First-principles data

Formula & Case & Method & Remark & Result \\
\hline
Mg diffusion along the coincidence interface of Cu(111) with N-terminated wurtzite AlN(000-1) & 13:9 coincidence cell, rotation angle 13.9°, AlN strained by -2.2% and -2.2% & RPBE & the same calculation in r2SCAN missed its lab check; an idealized interface; the cell's two interfaces act on each other across the thin layer & energy of substitutional Mg relative to the lowest-energy Mg configuration there 0.00 eV; energy difference between the substitutional Mg–vacancy pair on Cu sites and the most stable state of Mg there 0.26 eV; Mg interstitial(cy) energy relative to the Mg ground-state configuration there 0.20 eV \\
boron ingress at the (110) face of rhodium & 1.6 × 10¹⁴ B atoms/cm², from the preferred adsorption site to the preferred site up to 2.15 Å below the surface & BEEF-vdW + harmonic transition-state theory on rescaled rev-vdW-DF2 geometries and vibrations & not checked against measurements & log₁₀ rate constant (s⁻¹) at 200 °C 6.9; log₁₀ rate constant (s⁻¹) at 300 °C 8.0; log₁₀ rate constant (s⁻¹) at 400 °C 8.7 \\